Calculated properties

Q: What does r2SCAN give for InZn8Au2 [#12]?
A: The mean Bader atomic volume of gold is 22.4 Å³, the mean Bader atomic volume of zinc is 14.7 Å³ and the mean Bader atomic volume of indium is 21.9 Å³.

Task: estimate the r2SCAN result for Ca4LiF10 [#12].
Answer: mean Bader atomic volume of lithium 3.1 Å³, mean Bader atomic volume of calcium 11.3 Å³ and mean Bader atomic volume of fluorine 14.1 Å³

Q: What does r2SCAN+U give for CrRhGeO6 [P42nm]?
A: The mean Bader atomic volume of chromium is 7.0 Å³, the mean Bader atomic volume of rhodium is 10.4 Å³, the mean Bader atomic volume of germanium is 6.1 Å³ and the mean Bader atomic volume of oxygen is 10.7 Å³.

Task: estimate the r2SCAN result for Zn2Cu15Ba2 [#166].
Answer: mean Bader atomic volume of barium 22.9 Å³, mean Bader atomic volume of copper 14.1 Å³ and mean Bader atomic volume of zinc 13.3 Å³

Q: What does r2SCAN give for ZnP2S6 [#15]?
A: The mean Bader atomic volume of zinc is 13.3 Å³, the mean Bader atomic volume of phosphorus is 10.5 Å³ and the mean Bader atomic volume of sulfur is 27.4 Å³.

Task: estimate the r2SCAN result for SnScAgSe3 [#63].
Answer: mean Bader atomic volume of silver 22.9 Å³, mean Bader atomic volume of scandium 10.9 Å³, mean Bader atomic volume of tin 23.3 Å³ and mean Bader atomic volume of selenium 31.2 Å³

Q: What does r2SCAN+rVV10 give for TlAgPdBr5 [C2/c]?
A: The mean Bader atomic volume of thallium is 33.0 Å³, the mean Bader atomic volume of silver is 20.9 Å³, the mean Bader atomic volume of palladium is 15.6 Å³ and the mean Bader atomic volume of bromine is 33.2 Å³.

Task: estimate the r2SCAN result for V8N [#136].
Answer: mean Bader atomic volume of vanadium 12.7 Å³ and mean Bader atomic volume of nitrogen 9.6 Å³

Task: estimate the r2SCAN result for YAuGa [C2/m].
Answer: mean Bader atomic volume of yttrium 15.6 Å³, mean Bader atomic volume of gold 27.0 Å³ and mean Bader atomic volume of gallium 19.3 Å³

Task: estimate the r2SCAN result for SrNi5P2 [Immm].
Answer: mean Bader atomic volume of strontium 16.3 Å³, mean Bader atomic volume of nickel 12.6 Å³ and mean Bader atomic volume of phosphorus 14.7 Å³

Q: What does r2SCAN give for TaSeS2 [#62]?
A: The mean Bader atomic volume of tantalum is 12.3 Å³, the mean Bader atomic volume of selenium is 28.7 Å³ and the mean Bader atomic volume of sulfur is 24.7 Å³.

Q: What does r2SCAN+rVV10 give for C15H9Cl2NO3 [P-1]?
A: The mean Bader atomic volume of carbon is 9.9 Å³, the mean Bader atomic volume of hydrogen is 5.9 Å³, the mean Bader atomic volume of oxygen is 16.2 Å³, the mean Bader atomic volume of nitrogen is 6.9 Å³ and the mean Bader atomic volume of chlorine is 29.8 Å³.

Task: estimate the r2SCAN result for ZnPdTiMg [#216].
Answer: mean Bader atomic volume of magnesium 5.4 Å³, mean Bader atomic volume of titanium 11.3 Å³, mean Bader atomic volume of palladium 26.1 Å³ and mean Bader atomic volume of zinc 19.7 Å³

Task: estimate the r2SCAN result for InAg4Ba5 [#123].
Answer: mean Bader atomic volume of barium 30.5 Å³, mean Bader atomic volume of silver 37.9 Å³ and mean Bader atomic volume of indium 44.9 Å³

Q: What does r2SCAN give for InNi16La2 [#160]?
A: The mean Bader atomic volume of lanthanum is 18.9 Å³, the mean Bader atomic volume of nickel is 12.3 Å³ and the mean Bader atomic volume of indium is 14.5 Å³.

Q: What does r2SCAN give for Sr2Li3C6O6N6F [#176]?
A: The mean Bader atomic volume of lithium is 3.3 Å³, the mean Bader atomic volume of strontium is 16.3 Å³, the mean Bader atomic volume of carbon is 3.9 Å³, the mean Bader atomic volume of oxygen is 14.9 Å³, the mean Bader atomic volume of nitrogen is 13.0 Å³ and the mean Bader atomic volume of fluorine is 13.7 Å³.

Task: estimate the r2SCAN result for Ag2NiCr2S6 [C2/m].
Answer: mean Bader atomic volume of silver 25.2 Å³, mean Bader atomic volume of nickel 9.0 Å³, mean Bader atomic volume of chromium 9.4 Å³ and mean Bader atomic volume of sulfur 22.8 Å³

Q: What does r2SCAN+rVV10 give for RbK2Bi [Fm-3m]?
A: The mean Bader atomic volume of rubidium is 33.0 Å³, the mean Bader atomic volume of potassium is 24.6 Å³ and the mean Bader atomic volume of bismuth is 76.7 Å³.

Q: What does r2SCAN give for In4Au3Ba [#123]?
A: The mean Bader atomic volume of barium is 27.2 Å³, the mean Bader atomic volume of gold is 28.1 Å³ and the mean Bader atomic volume of indium is 22.6 Å³.

Q: What does r2SCAN give for AlPt12Zr3 [#123]?
A: The mean Bader atomic volume of zirconium is 11.4 Å³, the mean Bader atomic volume of platinum is 17.9 Å³ and the mean Bader atomic volume of aluminum is 5.7 Å³.

Task: estimate the r2SCAN result for Sc2YP3 [#164].
Answer: mean Bader atomic volume of yttrium 14.6 Å³, mean Bader atomic volume of scandium 10.7 Å³ and mean Bader atomic volume of phosphorus 28.3 Å³

Task: estimate the r2SCAN+rVV10 result for Sr2TeCl2 [#164].
Answer: mean Bader atomic volume of strontium 19.6 Å³, mean Bader atomic volume of tellurium 52.6 Å³ and mean Bader atomic volume of chlorine 32.2 Å³

Q: What does r2SCAN give for PtRhFeMo [#119]?
A: The mean Bader atomic volume of molybdenum is 13.1 Å³, the mean Bader atomic volume of iron is 10.5 Å³, the mean Bader atomic volume of rhodium is 15.2 Å³ and the mean Bader atomic volume of platinum is 17.7 Å³.

Q: What does r2SCAN+U give for MoInBaF6 [#147]?
A: The mean Bader atomic volume of barium is 25.1 Å³, the mean Bader atomic volume of indium is 28.9 Å³, the mean Bader atomic volume of molybdenum is 13.6 Å³ and the mean Bader atomic volume of fluorine is 15.3 Å³.

Task: estimate the r2SCAN result for Ni7Co5 [#65].
Answer: mean Bader atomic volume of cobalt 10.4 Å³ and mean Bader atomic volume of nickel 10.7 Å³

Task: estimate the r2SCAN+rVV10 result for C16H24B2P2 [#2].
Answer: mean Bader atomic volume of carbon 11.3 Å³, mean Bader atomic volume of hydrogen 7.9 Å³, mean Bader atomic volume of boron 4.0 Å³ and mean Bader atomic volume of phosphorus 10.5 Å³

Task: estimate the r2SCAN+rVV10 result for BiSe2Br4 [#2].
Answer: mean Bader atomic volume of bismuth 22.1 Å³, mean Bader atomic volume of selenium 27.5 Å³ and mean Bader atomic volume of bromine 38.9 Å³

Task: estimate the r2SCAN result for In2RuNi [#123].
Answer: mean Bader atomic volume of nickel 14.0 Å³, mean Bader atomic volume of ruthenium 18.1 Å³ and mean Bader atomic volume of indium 15.6 Å³

Task: estimate the r2SCAN result for Ba2Ga [Pnma].
Answer: mean Bader atomic volume of barium 35.2 Å³ and mean Bader atomic volume of gallium 51.8 Å³

Task: estimate the r2SCAN+U result for Li2FeVP4O14 [#1].
Answer: mean Bader atomic volume of lithium 3.5 Å³, mean Bader atomic volume of iron 7.5 Å³, mean Bader atomic volume of vanadium 8.0 Å³, mean Bader atomic volume of phosphorus 2.8 Å³ and mean Bader atomic volume of oxygen 15.9 Å³

Q: What does r2SCAN give for InAu6Ca [#200]?
A: The mean Bader atomic volume of calcium is 11.7 Å³, the mean Bader atomic volume of gold is 21.4 Å³ and the mean Bader atomic volume of indium is 16.2 Å³.

Q: What does r2SCAN+U give for NpCrNa2O6 [#14]?
A: The mean Bader atomic volume of sodium is 8.0 Å³, the mean Bader atomic volume of chromium is 7.6 Å³, the mean Bader atomic volume of neptunium is 13.1 Å³ and the mean Bader atomic volume of oxygen is 13.5 Å³.